Simulation summary

When Y6FeIn2 (P-62m, No. 189) is calculated with r2SCAN, the bulk modulus is 54 GPa. When SnNb3(PO4)6 (R3) is calculated with r2SCAN, the elastic constant (C15) is 2.8 GPa. We ran r2SCAN on Cs2Be2O3 (P2_1/c, No. 14) and found that its hole mass (along a) is 3.0 m_e. We ran r2SCAN on La2AgPtO6 (C2/m, No. 12) and found that its largest spin moment within a sphere is 0.34 μB. When MgNiCo2O6 (P-1, No. 2) is calculated with r²SCAN+U, the distance to the next valence band of its spin is 0.26 eV. When LaAuGaAl2 (Imm2, No. 44) is calculated with r2SCAN, the states at the Fermi level per eV per atom of its element (La 5d) is 0.40, the states at the Fermi level per eV per atom of its element (La 4f) is 0.064, the states at the Fermi level per eV per atom of its element (Au 5d) is 0.048, the states at the Fermi level per eV per atom of its element (Ga 4s) is 0.033, the states at the Fermi level per eV per atom of its element (Ga 4p) is 0.17 and the states at the Fermi level per eV per atom of its element (Al 3p) is 0.18. When C12H6F4 (P-1) is calculated with r²SCAN+rVV10, the electrons per atom (filled shells, C 2p) is 2.6, the band centre from the valence band top (filled shells, C 2p) is -4.94 eV, the electrons per atom (filled shells, H 1s) is 0.6, the band centre from the valence band top (filled shells, H 1s) is -5.07 eV, the electrons per atom (filled shells, F 2p) is 5.2 and the band centre from the valence band top (filled shells, F 2p) is -6.42 eV. We ran r²SCAN+U on orthorhombic SmCrO3 and found that its largest spin moment within a sphere without 4f moments is 2.38 μB, its mean spin splitting in the top 1 eV of filled states is 0.018 eV, its mean spin splitting in the bottom 1 eV of empty states is 0.012 eV and its best other order less best altermagnet is 5.8 meV per magnetic atom. When Ba2Mg12Zn7 (P-6) is calculated with r2SCAN, the mean Bader basin volume (Ba) is 29.3 Å³, the mean Bader basin volume (Mg) is 9.7 Å³ and the mean Bader basin volume (Zn) is 43.5 Å³. When VAuGa2 (P4/mmm, No. 123) is calculated with r2SCAN, the volume is 15 Å³/atom. We ran r2SCAN on Sc3Ir7B2 (Cmmm, No. 65) and found that its interband ε2 (3 eV) is 19 and its interband ε2 (5 eV) is 12. We ran r2SCAN on Y2Cr2C3 (C2/m) and found that its elastic constant (C44) is 56.9 GPa, its elastic constant (C55) is 92.2 GPa, its elastic constant (C66) is 96.7 GPa, its elastic constant (C15) is -33.6 GPa, its elastic constant (C25) is 12.0 GPa and its elastic constant (C35) is 27.0 GPa. We ran r2SCAN on YFe4B2 (Cmmm, No. 65) and found that its field gradient Vzz (Y) is -7.44 ×10²¹ V/m², its field gradient's asymmetry (Y) is 0.04, its field gradient Vzz (B) is 0.49 ×10²¹ V/m², its field gradient's asymmetry (B) is 0.07, its quadrupole coupling size (B) is 0.477 MHz and its highest NQR line (B) is 0.239 MHz. We ran r2SCAN on LuIrH3 (Cmcm) and found that its volume is 10 Å³/atom. When EuYbI4 (P2/m) is calculated with r²SCAN+rVV10, the effective density of valence states at 300 K is 5.2e+21 per cm³, the distance to the next valence band of its spin is 0.00 eV and the distance to the valence top of the other spin is 0.01 eV. When Y6GeC2S3 (C2/m) is calculated with HSE06, the calculated band gap is 0.0 eV. When Cs2TlYF6 (Fm-3m, No. 225) is calculated with r²SCAN shifted to the HSE06 gap, the refractive index at long wavelengths is 1.58, the electronic permittivity is 2.49, the refractive index at 589 nm is 1.59, the Abbe number is 46, the onset of direct absorption at 1 per μm is 6.30 eV and the calculated onset above band gap is 0.30 eV. We ran r²SCAN shifted to the HSE06 gap + spin-orbit coupling on Tl3As2F9 (P-3m1) and found that its onset of direct absorption at 1 per μm is 3.75 eV, its calculated onset above band gap is 0.50 eV, its onset of direct absorption at 10 per μm is 4.75 eV, its direct absorption at 589 nm is 0.00 per μm and its efficiency of an ideal solar cell 0.5 μm thick by direct absorption is 0.3 %. When the 193Ir Mössbauer spectrum of Y2Ir2Zn (C2/c) is calculated with r2SCAN, the isomer shift against Ir metal (Ir) is 1.68 mm/s. When Y2RhIrGe2 (Pmc21) is calculated with r2SCAN, the resistivity times mean free path along worst axis is 33.9 ×10⁻¹⁶ Ω m². We ran r2SCAN on Ca10AlTi8NbSi10O50 (P-1, No. 2) and found that its distance to the next valence band is 0.02 eV. We ran r²SCAN+rVV10 on LaEu2SnN (P4/mmm, No. 123) and found that its reflectance (450 nm) is 39 %, its reflectance (550 nm) is 38 %, its reflectance (633 nm) is 41 % and its reflectance (650 nm) is 41 %. We ran r²SCAN+rVV10 on LiHgPaCl6 (P-31c, No. 163) and found that its mean Bader charge (Li) is 0.91 e, its mean Bader charge (Hg) is 0.06 e, its mean Bader charge (Pa) is 2.66 e and its mean Bader charge (Cl) is -0.61 e. We ran r2SCAN on Zr10RhSnSb4 (I422, No. 97) and found that its states at Fermi level with spin-orbit coupling is 0.71 per eV per atom. When Na3Cr3GeSe8 (R-3m, No. 166) is calculated with r2SCAN, the electron density of states mass is 0.46 m_e, the effective density of conduction states at 300 K is 7.9e+18 per cm³, the distance to the next conduction band of its spin is 0.90 eV, the hole mass is 0.98 m_e, the hole density of states mass is 1.9 m_e and the effective density of valence states at 300 K is 6.4e+19 per cm³. When Cs4CeAc3S8 (R-3m, No. 166) is calculated with r²SCAN+rVV10, the distance to the next valence band of its spin is 1.90 eV and the distance to the valence top of the other spin is 1.92 eV. When KLiTiO3 (Cmcm) is calculated with HSE06, the calculated band gap is 5.2 eV. When K3AgO2 (Pnnm, No. 58) is calculated with r²SCAN + spin-orbit coupling, the valence spin splitting is 0.00 meV, the valence spin splitting coefficient α is 0.00 eV Å, the conduction spin splitting is 0.00 meV and the conduction spin splitting coefficient α is 0.00 eV Å. We ran r2SCAN on AgMnIO6 (P312, No. 149) and found that its electrons per atom (filled shells, O 2p) is 4.8 and its band centre from the valence band top (filled shells, O 2p) is -4.04 eV. We ran r2SCAN on HfMn4In (F-43m, No. 216) and found that its unscreened plasma energy of free electrons is 2.09 eV, its lowest plasmon is 14.76 eV, its plasmonic quality −ε1/ε2 at 633 nm is 0.07, its sunlight absorbed by an opaque piece is 41 %, its daylight through a 10 nm film is 21 % and its mean interband ε2 from 800 to 2500 nm is 43. When the 99Ru Mössbauer spectrum of LaYRu2Ga2 (P-3m1) is calculated with r2SCAN, the isomer shift against Ru metal (Ru) is -0.09 mm/s, the quadrupole coupling (Ru) is 0.60 mm/s, the field gradient Vzz (Ru) is 7.76 ×10²¹ V/m² and the field gradient's asymmetry (Ru) is 0.00. When Sc4MgCu2Au (R-3m, No. 166) is calculated with r2SCAN, the energy of formation is -0.3 eV/atom.